Crystal  Symmetry  Method  Remark  Formation energy [eV/atom]
Cd₇MgSe₈  P3m1, no. 156  DFT-PBEsol  -  -0.64
KScZr₂O₆  Amm2, no. 38  DFT-r2SCAN  -  -3.31
WTiAl₁₀  P312, no. 149  PET-OMat-S (machine-learned potential)  -  -0.18
Ge₁₃Si₃  Cm, no. 8  LAK  doubtful: it includes the strain energy of another functional's geometry  0.02